r²SCAN+U predicts that BiCr(PO4)2 (P-3m1) has a hole effective mass mh* in the (001) plane of 4.2 m0.
r²SCAN predicts that Zr2ON2 (Cc) has a number of 4d electrons per zirconium atom in filled states of 1.9, a Zr 4d-band center vs. VBM (occupied states) of -3.01 eV, a number of 2p electrons per oxygen atom in filled states of 4.9, an O 2p-band center vs. VBM (occupied states) of -3.65 eV, a number of 2p electrons per nitrogen atom in filled states of 4.2 and a N 2p-band center vs. VBM (occupied states) of -1.90 eV.
r²SCAN+U+rVV10 predicts that the potassium sodium titanium chloride KNa2TiCl6 (P1) has an E above hull of 32 meV per atom and a calculated density of 2.24 g/cm3.
r²SCAN predicts that Sr2LaAu6 intermetallic (P6/mmm) has a reflectivity at 450 nm of 36 %, a reflectivity at 550 nm of 48 %, a reflectivity at 633 nm of 45 % and a reflectivity at 650 nm of 45 %.